Calculated properties

a 5-atom Nb cluster on bare MgO(100), lowest form found, unreacted with the surface
functional: GGA-PBEsol
remark: the same calculation in r2SCAN+rVV10 missed its lab check
average adatom–adatom binding energy per atom of the cluster, isolated-adatom reference (positive = attractive): 3.38 eV
detachment energy of one atom to an isolated adatom: 3.80 eV
E/atom above the bulk metal: 2.59 eV
energy to split into supported clusters of 3 and 2 atoms: 4.47 eV